With SOGGA, we obtain for spinel Ti₂MgO₄ (-3.6% (111) biaxial strain) a near-Fermi-level density of states (DOS, window half-width ≈ 0.4 eV) of 0.563 states/eV per atom, a strain energy Es of 24.02 meV per atom and an average of the two in-plane principal stresses (tension taken as positive) of -9.768 GPa.
Calculations on CuBa₂B₂O₆ [R3̄m, no. 166] with DFT (r2SCAN) yield a near-Fermi-level density of states (DOS, window half-width ≈ 0.4 eV) of 0.196 states/eV per atom, a spin polarization around the Fermi energy of -99.92 % and a max. atomic spin moment ms of 0.688 Bohr magnetons.
Calculations on AuCo₈Hf₃ [R3m, no. 160] with DFT (r2SCAN) yield a near-Fermi-level density of states (DOS, window half-width ≈ 0.4 eV) of 0.876 states/eV per atom, a spin polarization around the Fermi energy of -49.51 % and a max. atomic spin moment ms of 1.630 Bohr magnetons.
With DFT (LDA), we obtain for V₂W₂STe₇ [P3m1, no. 156] a near-Fermi-level density of states (DOS, window half-width ≈ 0.4 eV) of 0.464 states/eV per atom, a spin polarization around the Fermi energy of -5.18 % and a max. atomic spin moment ms of 0.700 Bohr magnetons.
Calculations on In₄Al₄Cr₃ [Cm, no. 8] with optB88-vdW (remark: not the ground state) yield a near-Fermi-level density of states (DOS, window half-width ≈ 0.4 eV) of 0.628 states/eV per atom, a spin polarization around the Fermi energy of -22.14 % and a max. atomic spin moment ms of 2.922 Bohr magnetons.
With DFT (PBEsol), we obtain for Ti₇C₂N₅ [C2/m, no. 12] (P = 8 GPa) a near-Fermi-level density of states (DOS, window half-width ≈ 0.4 eV) of 0.353 states/eV per atom.
With DFT (PBEsol), we obtain for NbTa₅S₈ [Pm, no. 6] (P = 1.5 GPa) a near-Fermi-level density of states (DOS, window half-width ≈ 0.4 eV) of 0.361 states/eV per atom.
Calculations on Mo₃ZrS₈ [Imm2, no. 44] with rev-vdW-DF2 (remark: doubtful: the average over energy may be far from the value at the Fermi level itself, and can even change the other way) yield a near-Fermi-level density of states (DOS, window half-width ≈ 0.4 eV) of 0.311 states/eV per atom.
Calculations on Pt₃CoCa₂ [C2/m, no. 12] with PBEsol+SOC yield a near-Fermi-level density of states (DOS, window half-width ≈ 0.4 eV) of 0.794 states/eV per atom, a max. atomic spin moment ms of 1.325 Bohr magnetons and a maximum absolute site-resolved orbital moment m_orb of 0.045 Bohr magnetons.
Calculations on VWO5 [C2/c] with TASK yield a near-Fermi-level density of states (DOS, window half-width ≈ 0.4 eV) of 0.393 states/eV per atom.
Calculations on VMn₃Ag₃S₈ [R3̄m, no. 166] with BEEF-vdW yield a near-Fermi-level density of states (DOS, window half-width ≈ 0.4 eV) of 0.537 states/eV per atom, a spin polarization around the Fermi energy of 24.61 % and a max. atomic spin moment ms of 3.355 Bohr magnetons.
Calculations on Mn₂VTiS₈ [P1̄, no. 2] with rVV10 yield a near-Fermi-level density of states (DOS, window half-width ≈ 0.4 eV) of 0.502 states/eV per atom, a spin polarization around the Fermi energy of 17.50 %, a max. atomic spin moment ms of 2.779 Bohr magnetons and a ΔE relative to the P1̄ ordered structure (67% unlike pairs) of 1.002 meV per atom.